{"formula": "β-SnSe", "sg": "Cmcm", "case": "+0.8% biaxial strain in the (010) plane", "xc": "HSE06@PBE", "remark": "doubtful", "theoretical band gap [eV]": 0.77, "experiment": "unstrained SnSe (B29, Pnma): band gap 0.88 eV"}
{"formula": "SrCaPbTiO6", "sg": "I-4, no. 82", "case": "biaxial ε∥ = -0.75%, (001) plane", "xc": "MACE-MPA-0 (machine-learned potential)", "energy relative to the unstrained cell [meV/atom]": 1.074, "mean in-plane stress, positive in tension [GPa]": -1.739}